Calculated properties

At the DFT-PBEsol level, Ti2FeNiPbSb (space group R3m) shows a heat of formation of -0.3 eV atom⁻¹.
According to r2SCAN+U, FeAgRbF<sub>6</sub> (space group No. 66) has a heat of formation of -2.3 eV atom⁻¹.